Calculated properties

SiH3(NMe2) adsorbed on bare β-Si3N4(0001), coverage 0.67 per nm², intact by r²SCAN+rVV10 (remark: the surface is metastable, as it has a lower form; at best metastable, as a reacted form is lower in r2SCAN+rVV10) → closest bonding distance of adsorbate N to surface Si 1.91 Å, maximum change in Si–N bond length upon adsorption 0.124 Å, maximum change in C–N bond length upon adsorption 0.061 Å, maximum change in Si–H bond length upon adsorption -0.015 Å
amorphous-state HfOF₂, reaction HfCl3* + F* + HCl(g) → HfCl4* + HF(g) at a top Hf atom (originally bonded to 6 F), lateral cell area of 1.39 nm² by HSE06-D3(BJ)//r²SCAN+rVV10 (remark: not checked against measurements; a state may be metastable; one site of one small amorphous model) → reaction energy of the ligand's uptake 0.45 eV
neutral Co atom interacting with a neutral Lu atom in vacuum, lowest-energy spin-unrestricted solution found by scalar-relativistic r²SCAN (remark: spin-contaminated, so the true ground state's may differ) → N↑ − N↓ at 0.3 Å separation 0.00, N↑ − N↓ at 0.8 Å separation 0.00, N↑ − N↓ at 1.3 Å separation 0.00
amorphous WO₃ with 4.1 OH/nm² (model of the native oxide on W), reaction O-H* + Ru(cymene)(chd) → O-Ru(chd)(cymene·H)* (Ru(cymene)(chd) = (1,3-cyclohexadiene)(p-cymene)ruthenium), lateral cell area: 1.46 nm² by HSE06-D3(BJ)//r²SCAN+rVV10 (remark: not checked against measurements; its electronic state is in doubt; one patch of a glass that a learned potential made) → reaction energy to the adsorbed products, relative to the separated reactants -1.37 eV
reaction MoCl2* + H* → MoCl* + HCl* on Mo/Si-terminated tetragonal MoSi2(110) by rev-vdW-DF2 (remark: this method missed its lab check) → ΔE‡ from the separately adsorbed reactants 1.79 eV
SiO₂(101) (α-cristobalite, single SiOH: 4.9 nm⁻²), Zn atom (in C2H7HfO3Zn; bonded to 2 O and C) of the adsorbed product of the step Hf-O-H* + ZnEt2 → Hf-O-ZnEt* + C2H6 (earlier: HfCl4 binds at O-H and loses Cl as HCl, then H2O replaces the grafted group's Cl with OH, releasing HCl (three times)), surface coverage 0.61 nm⁻² by HSE06 ΔSCF on r²SCAN+rVV10 geometries (remark: not checked against measurements; the product may have lower forms) → core-level Zn 2p3/2 binding-energy shift (relative to Zn bonded to 2 C in gaseous ZnEt2) -0.23 eV
sinoite (disilicon dinitride oxide), H–Al defect pair (Hᵢ–Al(Si)), charge +1, spin 1/2, about C1 symmetry, nucleus: H with 1 N at 1.03 Å, part of the defect, 3.11 Å from the atom with the most spin by DD-PBE0 on HSE06 geometries → isotropic component of the ¹H hyperfine tensor -0.29 MHz, ¹H anisotropic hyperfine constant b (A∥ = a + 2b) 1.91 MHz, local spin population from Voronoi analysis 0.000 electrons
gaseous SbOBr2, name: dibromooxoantimony by PBE0-D3(BJ)//ωB97X-D3(BJ) (remark: not checked against measurements) → adiabatic ionisation potential (AIP) for forming the rearranged cation 8.81 eV, electron affinity (vertical) 3.51 eV, electron affinity E(optimized neutral) − E(optimized anion) 3.98 eV, vertical detachment energy of the anion 4.21 eV
decomposition of surface-bound CH₂CHCCH₂ to surface-bound CH₂CHCCH and hydrogen adatom on Ir(211) by optB88-vdW//rev-vdW-DF2 (remark: the same calculation in rev-vdW-DF2 missed its lab check) → ETS − EIS, with the adsorbed reactant as initial state 0.68 eV
step in which adsorbed CH₂C(CH₂)CHO and adsorbed O react to give adsorbed CH₂C(CH₂)CO and adsorbed OH on Ru(0001) by rev-vdW-DF2 → C-H bond length in the transition state (breaking bond) 1.50 Å, length of the forming H-O bond in the transition state 1.28 Å, magnitude of the imaginary frequency at the transition state in the rigid-slab approximation 1523 cm-1, q_ads(TS), net Bader charge -1.42 e, zero-point energy correction to the forward activation energy -0.16 eV
bare TiSi₂(001) in the C54 phase, reaction [C4H7O]* + Hf(NMe2)4 → NMe2* + [C4H7O]Hf(NMe2)3* (Hf(NMe2)4 = tetrakis(dimethylamido)hafnium) at a full inhibitor layer of butanal (bound by butanal → C4H7O* + H*; 3.8 per nm²), less one molecule per cell,, lateral cell area: 1.57 nm² by rev-vdW-DF2//r²SCAN+rVV10 (remark: not checked against measurements; an unconfirmed saddle; the slab has a lower form) → apparent activation energy relative to the separated reactants 0.18 eV, energy barrier with respect to the adsorbed state 1.08 eV
gaseous cymene, 10 Pa in 100 Pa of N2, cymene: p-cymene by unimolecular rate theory on CCSD(T)//PBE0-D3(BJ) (remark: the same calculation in ωB97M-V missed its lab check on main-group rates; faster routes may be missing) → decadic logarithm of the maximum total rate coefficient for single-step unimolecular decomposition in s⁻¹ at 100 °C -25.7, decadic logarithm of the maximum total rate coefficient for single-step unimolecular decomposition in s⁻¹ at 200 °C -16.2, decadic logarithm of the maximum total rate coefficient for single-step unimolecular decomposition in s⁻¹ at 300 °C -10.0, decadic logarithm of the maximum total rate coefficient for single-step unimolecular decomposition in s⁻¹ at 400 °C -5.7, temperature giving an upper bound of 0.01 s⁻¹ on the total first-order rate constant for one-step unimolecular decomposition 515 °C
rutile TiO2 with 2 Al for Ti and 1 O vacancy in 8 formula units, lowest arrangement found, (001) film at 0% biaxial strain, space group Cm by DFT (LDA) (remark: not checked against measurements) → energy cost of straining the stress-free cell 0.0 meV per formula unit, mean in-plane stress σ∥ (tension positive) 0.0 GPa
low-density non-crystalline InGaZnO₄ (mass density 5.53 g/cm³), 19 O atoms (those within 4 Å of the defect) at an O vacancy holding one H (charge -1; as H on metal; the missing O was bonded to 4 In; nearest metals In at 1.9 Å, In at 2.0 Å, In at 2.5 Å, In at 2.7 Å and Ga at 3.6 Å) by DFT-r2SCAN (remark: not checked against measurements; a learned potential made the glass; metals trap two of the electrons, and in HSE06 such forms are almost never as stable as charge +1; includes a lasting rearrangement of the glass; without the cell's charged background, about 0.2 eV higher per unit of positive charge) → site-averaged initial-state O 1s CLBE shift relative to the same sites without the defect -0.16 eV
bare Pt(111) surface, one impact of a neutral 6.8 eV Xe atom, incident axis tilted 30° from the surface normal, two top-layer Pt atoms 1.18 and 1.58 Å off axis, slab T = 0 K, depth from the top host atom (+ below, − above) by r²SCAN molecular dynamics (remark: one trajectory, not a mean) → projectile depth d(t = 123.2 fs) -1.82 Å, projectile depth d(t = 159.2 fs) -2.13 Å, projectile depth d(t = 195.2 fs) -2.59 Å, projectile depth d(t = 225.2 fs) -3.00 Å, projectile depth d(t = 291.2 fs) -3.90 Å, projectile depth d(t = 327.2 fs) -4.37 Å
the reaction CH3CH(CH2)NCHCNC(CH2)CH3* → CH3C(CH2)NCCHN* + CH3CHCH2* on Ni-terminated δ-Ni2Si(100) (axes b < a < c) by r²SCAN+rVV10//rev-vdW-DF2 (remark: the same calculation in rev-vdW-DF2 missed its lab check) → ETS − EIS, with the adsorbed reactant as initial state 1.20 eV
step in which adsorbed CH₃C(CH₂)CH₂ and adsorbed O react to give adsorbed CH₃C(CH)CH₂ and adsorbed OH on Mo(321) by r²SCAN+rVV10//rev-vdW-DF2 (remark: the same calculation in rev-vdW-DF2 missed its lab check) → ΔE‡ from the separately adsorbed reactants 1.40 eV
gaseous InF3(OMe2), name: (dimethyl ether)trifluoroindium by r²SCAN-D4//ωB97X-D3(BJ) (remark: not checked against measurements) → IE_v 11.19 eV, adiabatic IP (cation fragments into a weakly bound complex) 10.07 eV, electron affinity (vertical) 0.35 eV, adiabatic electron affinity EA_ad (anion fragments into a weakly bound complex) 1.69 eV, vertical detachment energy of the anion (weakly bound fragments) 3.78 eV
free-standing 2H-MoS₂ monolayer with an adsorbed Mo atom by dielectric-dependent range-separated hybrid r²SCAN → q at EF = E_VBM + Eg/2 1 e, largest stable q (signed) 1 e, lower limit of the stable charge-state range -1 e
amorphous indium gallium zinc oxide with an atomic ratio of In:Ga:Zn = 5:1:3, O atom (bonded to 4 In; 3.14 Å from the defect) at an O vacancy (charge 0; the missing O was bonded to 3 In and 1 Zn; nearest metals In at 1.7 Å, In at 1.9 Å, Zn at 2.2 Å, In at 2.7 Å and In at 3.5 Å) by HSE06 on r²SCAN geometries (remark: such values missed their lab check; a learned potential made the glass) → electric quadrupole coupling constant C_Q of the O-17 nucleus 1.22 MHz
rutile TiO2, (111) film at 0% biaxial strain, space group P42/mnm, the ideal rutile cell's axes a ≤ b by DFT (LDA) (remark: the same calculation in PBEsol on the r2SCAN+rVV10 structure missed its lab check) → electronic dielectric constant along a 7.44, relative permittivity at optical frequencies for E ∥ b 7.44, optical dielectric constant along the c axis 8.87
amorphous Ga-Zn-O with Ga:Zn = 2:1, Zn atom (bonded to 4 O; 3.12 Å from the defect) at interstitial H (charge -1; as H on metal; nearest metals Ga at 1.6 Å, Ga at 2.1 Å, Ga at 2.9 Å, Zn at 3.1 Å and Zn at 3.2 Å) by HSE06 on r²SCAN geometries (remark: such values missed their lab check; a learned potential made the glass; usually not the lowest form at this charge; includes a lasting rearrangement of the glass) → nuclear quadrupole coupling constant C_Q of ⁶⁷Zn -18.5 MHz
180° (100) wall between ferroelectric domains of Pca21 orthorhombic ZrO₂, tetragonal mode not reversed, polar layers unshifted, strain ⊥ P: 0% along a, -3% along b by r²SCAN+rVV10 (remark: not checked against measurements) → calculated Eg (of a single domain, on the supercell's k-mesh) 4.33 eV, calculated Eg (with the walls, on the supercell's k-mesh) 4.31 eV, VBM shift relative to a single domain 0.04 eV, ΔEc relative to a single domain 0.03 eV
gaseous AsH2(iPr), name: isopropylarsine by ωB97M-V//ωB97X-D3(BJ) → change in cation energy upon geometry optimization from the neutral structure -0.56 eV